r²SCAN run on epsilon1-copper germanide, (010)-plane biaxial strain: +1% finished: mean atomic volume = 12.5 Å³ per atom
r2SCAN+D3(BJ)-ATM run on Al1 As7 Ga3 In3 in R3m finished: mean atomic volume = 24.9 Å³ per atom
r²SCAN run on BaCuP in P63/mmc finished: mean atomic volume = 23.3 Å³ per atom
PBEsol run on Ga2Al3P4As in Imm2, at 4 GPa finished: mean atomic volume = 19.9 Å³ per atom
SOGGA11 run on C3 Si2 Ti1 in P6_3mc, +1% [0001] uniaxial strain finished: mean atomic volume = 11.3 Å³ per atom
PBEsol run on Ge2 Pt1 Sr1 in R-3m finished: mean atomic volume = 21.3 Å³ per atom
r2SCAN+rVV10 run on Co1 Ge1 Ti1 in P-6m2 finished: mean atomic volume = 13.5 Å³ per atom
PBEsol run on As1 Cu1 Pd1 S1 in P4/nmm finished: mean atomic volume = 20.2 Å³ per atom
PBEsol run on B2 Co2 Mn1 Ni1 in Fmm2 finished: mean atomic volume = 8.7 Å³ per atom
mBEEF run on ordered Hf0.5Zr1.5GeN in P3m1 finished: mean atomic volume = 15.4 Å³ per atom
r²SCAN run on GaO in Immm finished: mean atomic volume = 13.5 Å³ per atom
rev-vdW-DF2 run on tin disulfide in P2_1 finished: mean atomic volume = 29.0 Å³ per atom
r2SCAN+SOC run on Ba1 In2 Pt2 in I4/mmm finished: mean atomic volume = 24.2 Å³ per atom
r2SCAN+D4 run on Al5 As4 In2 P3 in R3m finished: mean atomic volume = 23.1 Å³ per atom
LDA run on Ba1 Na1 O6 Sc1 W1 in F-43m finished: mean atomic volume = 12.6 Å³ per atom
PET-OMat-S (machine-learned potential) run on In1 O8 W2 Y1 in P-3m1 finished: mean atomic volume = 20.4 Å³ per atom